First-principles data

amorphous InGaZnO4 generated with a cooling rate of 270 K/ps, O atom (neighbours Zn at 1.97 Å (which has 4 O), Zn at 1.97 Å (4 O), Zn at 2.05 Å (4 O), In at 2.20 Å (6 O)), quenched structure 4, no defects, broadening of 1 eV, energy axis shifted so the ZnO peak matches experiment
functional: LAK with a full core hole on r²SCAN geometries
remark: not checked against measurements; a learned potential made the glass
absolute height of the 1st of 3 peaks in the oxygen K-edge absorption spectrum: 1.09 Mb
oxygen K-edge photoabsorption cross section at peak 2 of 3: 0.77 Mb
O K-edge XAS peak height (absolute cross section, 3rd of 3 peaks): 0.44 Mb

gaseous benzenethiol (PhSH), C atom (bonded to 2 C and S), molecule in isolation
functional: r²SCAN on r²SCAN+rVV10 geometries
C Bader charge (ground state): -0.23 e
atoms-in-molecules (AIM) charge on C with the core vacancy present and its charge counted: -1.25 e

amorphous In-Ga-Zn oxide (In:Ga:Zn = 5:1:6), In atom (bonded to 6 O at 2.14 to 2.30 Å), defect-free, quenched sample 2
functional: DFT-r2SCAN
remark: such values missed their lab check, which had only other elements; a learned potential made the glass
¹¹⁵In quadrupolar coupling constant C_Q: 95 MHz
EFG asymmetry parameter η: 0.88

titanium disilicide (#70), C54 phase, b < a < c, uniaxial tension along [010], all other stress components relaxed
functional: DFT-r2SCAN
effective elastic modulus of the slowest sound wave at tensile strain ε = 15%: 33.2 GPa

anatase polymorph of TiO2 with substitution of 1 Ti by Ca and 2 O by F in every 8 formula units, most stable configuration found, cell and ions fully relaxed, P-42m symmetry, ideal anatase axes (a ≤ b)
functional: DFT-PBEsol
remark: the same calculation in PBEsol on the r2SCAN+rVV10 structure missed its lab check
high-frequency dielectric constant along a: 5.58
ε∞ (E ∥ b): 5.58
optical permittivity ε∞ along c: 5.26

Ca-Ti co-doped wurtzite Al0.75Sc0.25N with 8.33% Ca and 8.33% Ti on the cation sites, stress-free, Al28Sc12Ti4Ca4N48 SQS supercell, one configuration
functional: DFT-r2SCAN
remark: the same calculation in r2SCAN+rVV10 missed its lab check
electromechanical coupling coefficient k_t²: 16.9 %

O at the Σ11 (332)[1-10] symmetric tilt grain boundary in bcc Mo, one solute atom per 0.93 nm²
functional: DFT-r2SCAN
remark: this method missed its lab check
minimum segregation energy over all sites, relative to an interstitial site in bulk Mo (negative if bound): -2.60 eV

Rh (Fm-3m), free-standing 0.76 nm thick (100) film, 4 atomic layers, 300 K, current along [011]
functional: PBEsol + non-self-consistent spin-orbit coupling on rescaled r²SCAN geometries
remark: not checked against measurements; functionals differ widely on its moments
ballistic conductance divided by width (Gb/W): 22.0 G₀/nm
conductance per unit cross-section in the ballistic limit: 2.26 ×10¹⁵ S/m²
specific ballistic conductance (G/A) divided by its bulk value: 0.988
electrical conductivity normalized to the bulk value for the same constant relaxation time: 0.611

substitutional C on the Se site in freestanding GaSe monolayer
functional: r²SCAN+rVV10 + SOC
remark: such values missed their lab check
double donor level (2+/+) above Ev: -0.76 eV
double donor level (2+/+) below Ec: 3.33 eV
(+2/+1) charge transition level relative to the vacuum level: -6.82 eV
donor level (+/0) above Ev: -0.17 eV
donor level (+/0) below Ec: 2.73 eV
(+1/0) charge transition level relative to the vacuum level: -6.22 eV

SiClF on Si-terminated hexagonal MoSi2(10-11)
functional: r²SCAN+rVV10//rev-vdW-DF2
remark: the same calculation in rev-vdW-DF2 missed its lab check; some starts fell apart, so it may be short-lived
formation energy w.r.t. HF(g) + SiH4(g) + HCl(g) + H2(g): -3.05 eV

TiN (Fm-3m), in tension along [210], other stresses relaxed
functional: DFT-r2SCAN
transverse strain along [001] at 1% tensile strain: -0.2 %
transverse strain along [001] at 2.5% tensile strain: -0.4 %
transverse strain along [001] at 5% tensile strain: -0.8 %
transverse strain along [001] at 7.5% tensile strain: -1.2 %
transverse strain along [001] at 10% tensile strain: -1.6 %

gaseous Ir(C5Me5)(cod), name: (1,5-cyclooctadiene)(pentamethylcyclopentadienyl)iridium
functional: ωB97M-V without VV10//ωB97X-D3(BJ)
remark: not checked against measurements
isotropic static electronic polarizability: 34.7 Å³